amorphous Ga-Zn-O with Ga:Zn = 1:1, Ga atom (bonded to 4 O at 1.83 to 1.88 Å) (the higher in coupling of 2 such), melt-quench model no. 3, without defects by HSE06 on r2SCAN geometries (remark: such values missed their lab check; a learned potential made the glass) → quadrupole coupling C_Q of ⁷¹Ga 12.6 MHz
bare TiN(100), surface Ti atom (bonded to 5 N, and to O of the adsorbate; 0.2 Å above the adsorbate-free surface's top heavy atom) beside the adsorbed product of the step MeOH → OMe* + H* (MeOH dissociates at a bond to H), coverage 0.86 per nm² by PBEsol ΔSCF on r2SCAN+rVV10 geometries (remark: its lab check passed, but had no case like this; the program warned about the relaxation's electronic state; its calibration, in a metal, may not carry over; the product may have lower forms) → core-level Ti 2p3/2 binding energy (from the Fermi level, calibrated to one measured line) 455.50 eV